Formula & Space group & Method & Remark & Formation energy [eV/atom] \\
\hline
orthorhombic MgCd3SeTe3 & Amm2 & WC & doubtful: it includes the strain energy of another functional's geometry & -0.49 \\